[HSE06] HfTi2Pt9 (P-3m1): E_f = -1.09 eV per atom
[LDA] In6AsP3Sb2 (#1) (remark: doubtful: it includes the strain energy of another functional's geometry): E_f = -0.15 eV per atom
[r²SCAN+D3(BJ)] BaSrIn4O8 (Pm) (remark: doubtful: it includes the strain energy of another functional's geometry): E_f = -2.21 eV per atom
[r2SCAN] VTiGeSi3 (#5): E_f = -0.40 eV per atom
[PET-OMat-S (machine-learned potential)] CoPd2In2 (P3m1): E_f = -0.12 eV per atom
[MACE-MPA-0 (machine-learned potential)] MgSr2Ba (#123): E_f = -0.02 eV per atom
[HSE06] Ti3C (#167): E_f = -0.54 eV per atom
[HSE06] Nb5Ta2 (#139): E_f = 0.00 eV per atom